Simulation summary

compound & space group & system & functional & remark & substitutional energy [eV] \\
\hline
CuMgP$_2$Y & P3m1, trigonal & In$_{Mg}$, 1 in 9 & hybrid DFT (HSE06) & doubtful & 2.05 \\
HfNi$_2$Si$_2$ & I4/mmm, tetragonal & Fe$_{Si}$, 1 in 10 & r2SCAN+rVV10 & doubtful: it includes the strain energy of another functional's geometry & 2.51 \\
AgPt$_2$Se$_4$ & P2/m, monoclinic & P$_{Se}$ (next to 1 Ag and 3 Pt), 1 in 16 & MACE-MPA-0 (machine-learned potential) & - & 0.02 \\
BNb$_2$Ru$_6$ & Fm$\bar{3}$m, cubic & Ti$_{Nb}$, 1 in 8 & DFT-PBEsol & - & -0.10 \\
S$_4$Se$_4$Sn$_3$Ti & Pm, monoclinic & Sb$_{Sn}$ (site 3 of 3), 1 in 6 & PET-OMAD-S (machine-learned potential) & doubtful: it includes the strain energy of another functional's geometry & 0.64 \\
hexagonal YGaO3 & P63cm & Te substituting for Ga, 1 in 6 & DFT (r2SCAN) & doubtful: the cell isn't fully relaxed & 4.68 \\
RuCo2CuAl4 & P4/mmm & Ga substituting for Co (site 1 of 2), 1 in 8 & MACE-MPA-0 (machine-learned potential) & - & 1.43 \\
Hf3RhCu2Al3 & P31m & Fe substituting for Rh, 1 in 6 & hybrid DFT (HSE06) & - & 3.42 \\
tetragonal SrTiO3 & I4/mcm & Ir substituting for Sr, 1 in 8 & DFT (r2SCAN) & - & 10.82 \\
orthorhombic SrSnO3 & Pnma & Lu substituting for Sr, 1 in 8 & DFT (r2SCAN) & - & 0.07 \\
Cd$_4$HgSe$_8$Zn$_3$ & P3m1, trigonal & As$_{Se}$ (site 4 of 8), 1 in 24 & DFT-PBEsol & - & 1.96 \\
3R graphite (C) & - & S$_{C}$, 1 in 50 & rMS-RPBEl & doubtful: it includes the strain energy of another functional's geometry & 4.04 \\
LN-type O$_3$SnZn & - & Ru$_{Zn}$, 1 in 8 & DFT-PBEsol & - & 3.03 \\
KLa2TaO6 & R3 & Ba substituting for K, 1 in 4 & DFT-PBEsol & - & -0.65 \\
cubic PdSe$_2$ & - & Sb$_{Pd}$, 1 in 8 & r2SCAN+SOC & doubtful: it includes the strain energy of another functional's geometry & 1.26 \\
Hf2Ta2WC5 & R-3m & V substituting for W, 1 in 4 & DFT-PBEsol & - & -1.26 \\
Ca$_2$CuPt$_3$ & R$\bar{3}$m, rhombohedral & Co$_{Cu}$, 1 in 4 & DFT (r2SCAN) & - & 0.35 \\
Si$_3$Y & I4/mmm, tetragonal & Sn$_{Si}$ (site 2 of 2), 1 in 24 & DFT (r2SCAN) & - & 0.64 \\
Ge$_2$NbSc$_2$Ti & P$\bar{4}$m2, tetragonal & Y$_{Sc}$, 1 in 8 & WC & doubtful: it includes the strain energy of another functional's geometry & 0.16 \\
AgBPt$_2$ & P2$_1$/m, monoclinic & Pb$_{Ag}$, 1 in 8 & PET-OMAD-S (machine-learned potential) & - & 0.61 \\
ScAu2Zn & Fm-3m & Y substituting for Sc, 1 in 8 & LDA+SOC & - & 0.11 \\
SrTa2O6 & P4/mmm & Nb substituting for Ta, 1 in 8 & DFT (LDA) & doubtful: it includes the strain energy of another functional's geometry & 0.94 \\
AgAuCs$_2$Te$_2$ & P$\bar{6}$m2, hexagonal & Sr$_{Cs}$, 1 in 8 & hybrid DFT (HSE06) & doubtful: it includes the strain energy of another functional's geometry & 0.28 \\
Sr2Zn4In3Ge & C222 & Tl substituting for In (4-fold site), 1 in 9 & PET-MAD-S 1.6 (machine-learned potential) & - & 0.39 \\
BaLa$_2$Te$_4$ & Cmcm, orthorhombic & Bi$_{Te}$ (next to 2 Ba and 2 La), 1 in 16 & r2SCAN+D3(BJ)-ATM & doubtful: it includes the strain energy of another functional's geometry & 2.58 \\
tetragonal perovskite O$_3$PbTi & - & Te$_{Pb}$, 1 in 8 & DFT (r2SCAN) & - & 4.02 \\
Mg$_2$O$_4$Pd & Cmmm, orthorhombic & Pt$_{Pd}$, 1 in 4 & DFT (r2SCAN) & - & -0.28 \\
AsIn$_6$P$_2$Sb$_3$ & Pmm2, orthorhombic & Cd$_{In}$ (site 6 of 6), 1 in 12 & DFT (r2SCAN) & - & 0.64 \\
C$_3$NNb$_6$ & R3, rhombohedral & B$_{C}$ (site 1 of 3), 1 in 12 & DFT (r2SCAN) & - & 0.51 \\
AsGa$_6$P$_5$ & P31m, trigonal & C$_{P}$ (site 1 of 2), 1 in 15 & DFT (r2SCAN) & doubtful & 2.79 \\
Al$_4$CoGe$_2$Sc$_2$ & I4/mmm, tetragonal & Si$_{Ge}$, 1 in 8 & vdW-DF3-opt1 & doubtful: it includes the strain energy of another functional's geometry & 0.18 \\
chalcopyrite MgP$_2$Si & I$\bar{4}$2d, tetragonal & In$_{Mg}$, 1 in 10 & SCAN+rVV10 & doubtful: it includes the strain energy of another functional's geometry & 1.97 \\